1. (11-20) silicon carbide surface (space group P3m1, #156), 7.7-Å-thick slab: PBE γ_surf 2.58 J/m2; vs measured: SiC (hexagonal, P63mc): mean surface energy 3 J/m²
2. (11-20) ordered Mg₀.₅Zn₀.₅O surface (space group P3m1, #156), 9.8-Å-thick slab: r²SCAN ionization energy 5.88 eV
3. (11-20) ordered PbS₀.₆Te₀.₄ surface (space group R-3m, #166), 4.3-Å-thick slab: PBEsol electron affinity (EA) 3.29 eV
4. Ti₃HfCN₃ (space group R3m, #160), neutral vacant Ti site (site 1 of 3), 32-atom supercell at +4.5% equibiaxial strain parallel to (0001), pure elements as reservoirs: PET-OMat-S (machine-learned potential) E_form 3.14 eV